Calculated properties

r²SCAN+rVV10 run on monoclinic K₂CeCl₆ [C2/m] finished: energy offset between the first and second valence bands = 0.03 eV
r²SCAN+rVV10 run on triclinic C₁₀H₁₄Cl₂N₂O₂Pd [P1̄] finished: energy offset between the first and second valence bands = 0.08 eV
DFT-r2SCAN run on monoclinic K₂Mo₃As₄O₂₀ [C2/c] finished: energy offset between the first and second valence bands = 0.00 eV
DFT-r2SCAN run on SnWO4 [P21/c] finished: energy offset between the first and second valence bands = 0.00 eV
DFT-r2SCAN run on BaSrLaBiO6 [P-1] finished: energy offset between the first and second valence bands = 0.01 eV
r²SCAN+rVV10 run on NaBaTbBr6 [P-31c] finished: energy offset between the first and second valence bands = 0.00 eV
r²SCAN+rVV10 run on orthorhombic RbLuMgS₃ [Cmcm] finished: energy offset between the first and second valence bands = 0.00 eV
DFT-r2SCAN run on triclinic Ge₃(PO₄)F₃ [P1] finished: energy offset between the first and second valence bands = 0.34 eV